We ran r2SCAN+rVV10 on one NH3 molecule in Si22C22O33H66 supercell representing low-k OSG (SiCOH) with one terminal methyl per Si (at one cell's lowest site, centred 1.94 Å from the nearest atom of the undisturbed glass, closest contact H to H 2.29 Å, at rest) (remark: the glass is a bond-switching model) and found that its highest harmonic frequency from the guest-only partial Hessian is 3560 1/cm, its harmonic vibrational frequency of the guest's 2nd highest mode with the glass atoms frozen is 3550 1/cm, its rigid-host harmonic frequency ω of guest mode 3 (in descending order of frequency) is 3430 1/cm, its harmonic vibrational frequency of the guest's 4th highest mode with the glass atoms frozen is 1640 1/cm, its harmonic vibrational frequency of the guest's 5th highest mode with the glass atoms frozen is 1630 1/cm and its harmonic vibrational frequency of the guest's 6th highest mode with the glass atoms frozen is 1030 1/cm. We ran r2SCAN+rVV10 on one CO2 molecule in a-Si:H (10% H, H12Si108 cell) (at one cell's lowest site, centred 2.36 Å from the nearest atom of the undisturbed glass, closest contact O to H 2.32 Å, at rest) (remark: a learned potential made the glass; for the intact gas, which may also react with the glass) and found that its harmonic vibrational frequency of the guest's 7th highest mode with the glass atoms frozen is 90 1/cm, its harmonic vibrational frequency of the guest's 8th highest mode with the glass atoms frozen is 70 1/cm and its harmonic vibrational frequency of the guest's 9th highest mode with the glass atoms frozen is 50 1/cm. We ran r2SCAN+rVV10 on one N2 molecule in hydrogenated amorphous silicon carbonitride (SiCN:H) with 21% H (modelled as Si46N32C26H28) (at one cell's lowest site, centred 1.79 Å from the nearest atom of the undisturbed glass, closest contact N to H 2.41 Å, at rest) (remark: the glass is a bond-switching model; bonds of the glass change; for the intact gas, which may also react with the glass; counted from a lower form of the glass) and found that its highest harmonic frequency from the guest-only partial Hessian is 2470 1/cm, its harmonic vibrational frequency of the guest's 2nd highest mode with the glass atoms frozen is 130 1/cm, its rigid-host harmonic frequency ω of guest mode 3 (in descending order of frequency) is 110 1/cm, its harmonic vibrational frequency of the guest's 4th highest mode with the glass atoms frozen is 90 1/cm and its harmonic vibrational frequency of the guest's 5th highest mode with the glass atoms frozen is 70 1/cm. We ran r2SCAN+rVV10 on one HF molecule in phosphosilicate glass (PSG) with P:Si = 1:8 (Si32P4O74 model) (at one cell's lowest site, centred 2.35 Å from the nearest atom of the undisturbed glass, closest contact H to O 1.47 Å, at rest) (remark: the glass is a bond-switching model) and found that its highest harmonic frequency from the guest-only partial Hessian is 3010 1/cm, its harmonic vibrational frequency of the guest's 2nd highest mode with the glass atoms frozen is 910 1/cm, its rigid-host harmonic frequency ω of guest mode 3 (in descending order of frequency) is 860 1/cm, its harmonic vibrational frequency of the guest's 4th highest mode with the glass atoms frozen is 290 1/cm, its harmonic vibrational frequency of the guest's 5th highest mode with the glass atoms frozen is 140 1/cm and its harmonic vibrational frequency of the guest's 6th highest mode with the glass atoms frozen is 70 1/cm.